H2 adsorbed on the mixed cobalt/silicon-terminated (100) face of CoSi already covered with 8.5 chlorine atoms per square nanometer (A = 1.17 nm²) was studied in rev-vdW-DF2 (remark: the surface itself rearranges), where its shortest H–Co bond length between adsorbate and surface equals 1.62 Å and its d_H–H of the adsorbed species equals 0.85 Å.